| Compound | Space group | Functional | Remark | E_form [eV atom⁻¹] |
|---|---|---|---|---|
| InAl4NP4 | R3m | PET-OMat-S (machine-learned potential) | - | -0.47 |
| Cd6S5Te | C2 | DFT (PBEsol) | - | -0.58 |
| Hg5ZnS3Se3 | P3m1 | HSE06 hybrid DFT | doubtful: it includes the strain energy of another functional's geometry | -0.34 |
| MgPb2SnTe3S | Pm | HSE06 hybrid DFT | doubtful: it includes the strain energy of another functional's geometry | -0.55 |